Calculated properties

Li1 O6 Rb1 Ta2 (space group R3m); MACE-MPA-0 (machine-learned potential); E<sub>form</sub> -2.74 eV per atom
Hf1 K1 La1 O6 Pb1 (space group F-43m); DFT (r2SCAN) (remark: doubtful: it includes the strain energy of another functional's geometry); E<sub>form</sub> -2.62 eV per atom
Mo2 S8 Sn1 Zr1 (space group P2); DFT-LDA (remark: doubtful: it includes the strain energy of another functional's geometry); E<sub>form</sub> -0.85 eV per atom
Al1 In1 S6 Sc2 (space group R3); DFT (PBEsol); E<sub>form</sub> -1.35 eV per atom